Simulation summary

WSSe (P-3m1) (+1.5% uniaxial strain along [11-20], other dimensions held) was studied in GFN1-xTB (tight binding), where its softest optical mode frequency at q = 0 (negative if unstable) equals 22.31 cm⁻¹.
half-Heusler MnCoSb (F-43m) was studied in r²SCAN (remark: doubtful), where its softest optical mode frequency at q = 0 (negative if unstable) equals 190.5 cm⁻¹.
Bi2Pd (I4/mmm) (+2.4% biaxial strain in the (001) plane) was studied in r2SCAN+rVV10, where its softest optical mode frequency at q = 0 (negative if unstable) equals 36.88 cm⁻¹.
Within PBE, Sc3AlGaN5 (Imm2) (+2.25% biaxial strain in the (010) plane, other dimensions held) is found to have a softest optical mode frequency at q = 0 (negative if unstable) of -57.49 cm⁻¹.
TlSe-type KInS2 was studied in PBEsol, where its softest optical mode frequency at q = 0 (negative if unstable) equals 74.81 cm⁻¹, its mean electronic dielectric constant ε∞ equals 5.149, its directionally averaged long-wavelength refractive index equals 2.269 and its extraordinary minus ordinary refractive index equals 0.323.
Within r2SCAN+D3(BJ), LiAlS2 (P3m1) is found to have a softest optical mode frequency at q = 0 (negative if unstable) of 90.14 cm⁻¹.
Within SevenNet-l3i5+D3(BJ) (machine-learned potential), PbHgZn3S5 (R3m) is found to have a softest optical mode frequency at q = 0 (negative if unstable) of -28.56 cm⁻¹.
WTiO4 (I-4m2) (+1% biaxial strain in the (001) plane) was studied in PET-MAD-S 1.6 (machine-learned potential), where its softest optical mode frequency at q = 0 (negative if unstable) equals 77.38 cm⁻¹.